Computed values

Crystal & Symmetry & Case & Theory & Remark & Surface energy σ [J m-2] \\
\hline
Co3PdNi intermetallic & R3m, No. 160 & (11-20)-oriented surface, 6.4 Å thick & r2SCAN meta-GGA & doubtful: it includes the strain energy of another functional's geometry & 2.01 \\